Q: What does LDA give for Al4PSb3 (I-42m) (on the lattice of Al4AsSb3)?
A: The softest optical mode frequency at q = 0 (negative if unstable) is 78.75 1/cm.

Task: estimate the r2SCAN result for IrNiCu4 (P4/mmm).
Answer: formation energy 0.10 eV per atom